Computed values

1. Al3Ir (P63/mmc), free-standing 3.1 nm thick (0001) film, 24 atomic layers, both faces Al-terminated and cut 1.32 Å above the next Al/Ir layer: RPBE on rescaled r2SCAN geometries maximum atomic magnetic moment 0.13 Bohr magnetons, algebraically smallest magnetic moment on any atom (largest moment defined as positive) 0.00 Bohr magnetons, signed sum of atomic magnetic moments in the 32-atom cell 0.50 Bohr magnetons
2. CoSi (P213), free-standing 0.76 nm thick (111) film, 12 atomic layers, unlike faces with the top one Co-terminated and cut 0.71 Å above the next Si layer, with 3 H atoms/nm² adsorbed in an ordered layer on the top face: DFT-r2SCAN (remark: magnetic here, unlike the bulk, perhaps spuriously; functionals differ widely on its moments) maximum atomic magnetic moment 0.85 Bohr magnetons, algebraically smallest magnetic moment on any atom (largest moment defined as positive) -0.24 Bohr magnetons, signed sum of atomic magnetic moments in the 25-atom cell 5.25 Bohr magnetons
3. triniobium aluminide (Nb3Al) (Pm-3n), self-supporting film (orientation (100), thickness 1.76 nm), 13 atomic layers, both faces Al/Nb-terminated: DFT-r2SCAN (remark: magnetic here, unlike the bulk, perhaps spuriously; functionals differ widely on its moments) maximum atomic magnetic moment 0.14 Bohr magnetons, algebraically smallest magnetic moment on any atom (largest moment defined as positive) -0.14 Bohr magnetons, signed sum of atomic magnetic moments in the 27-atom cell 0.01 Bohr magnetons
4. OsAl (Pm-3m), free-standing 0.45 nm diameter [110] nanowire, 5 atoms per repeat, as Al3Os2: RPBE on rescaled r2SCAN geometries (remark: partly reconstructed from the ideal cut) maximum atomic magnetic moment 0.18 Bohr magnetons, algebraically smallest magnetic moment on any atom (largest moment defined as positive) 0.01 Bohr magnetons, signed sum of atomic magnetic moments in the 5-atom cell 0.29 Bohr magnetons
5. molybdenum (Mo) (Im-3m), cleavage along the (210) plane, cut between atomic planes 0.70 Å apart: DFT-r2SCAN (remark: r2SCAN probably overstates the clean faces' magnetism) max. atomic magnetic moment (rigid opening displacement δ = 3.6 Å) 0.67 Bohr magnetons, largest local moment μ_max in the unrelaxed, widely separated halves 0.72 Bohr magnetons
6. titanium disilicide (TiSi2) (Cmcm), freestanding [001]-oriented nanowire, 1.51 nm in diameter,, 45 atoms per repeat, as Ti15Si30: RPBE on rescaled r2SCAN geometries maximum atomic magnetic moment 0.28 Bohr magnetons, algebraically smallest magnetic moment on any atom (largest moment defined as positive) -0.02 Bohr magnetons, signed sum of atomic magnetic moments in the 45-atom cell 0.72 Bohr magnetons
7. CoSi2 (Fm-3m), free-standing 1.94 nm diameter [110] nanowire, 89 atoms per repeat, as Co30Si59: RPBE on rescaled r2SCAN geometries maximum atomic magnetic moment 0.00 Bohr magnetons
8. cobalt (Co) (P6_3/mmc), self-supporting film (orientation (10-10), thickness 1.7 nm), 16 atomic layers, both faces Co-terminated and cut 0.71 Å above the next layer: r2SCAN on rescaled PBEsol geometries maximum atomic magnetic moment 1.96 Bohr magnetons, algebraically smallest magnetic moment on any atom (largest moment defined as positive) 1.80 Bohr magnetons, signed sum of atomic magnetic moments in the 16-atom cell 29.28 Bohr magnetons